| formula | system | functional | remark | integrated spin magnetization in the atom's Voronoi volume [electrons] |
|---|---|---|---|---|
| Si | Cu on a lattice site (Cu_{Si}), charge +1, spin 1, about C3v symmetry, nucleus: Si with 4 Si at 2.35 to 2.36 Å, 3.85 Å from the atom with the most spin, mean of 6 alike | r2SCAN on HSE06 geometries | the ground state is unsure | 0.034 |